First-principles data

NiAl in Cmmm, Pd substituting for Ni, under -2% of biaxial strain in the (110) plane, 25% Pd / PBE / mean density of states in a window of roughly ±0.4 eV centred on EF 0.399 states/eV per atom
monoclinic Pt3PdGe2Si2 in Pm, No. 6 / optB88-vdW / mean density of states in a window of roughly ±0.4 eV centred on EF 0.270 states/eV per atom